Simulation summary

SevenNet-0 (machine-learned potential) predicts that chalcopyrite ZnGeP₂ (I4̄2d) has a lowest ω_opt(Γ) (< 0 if imaginary) of 89.81 cm^-1.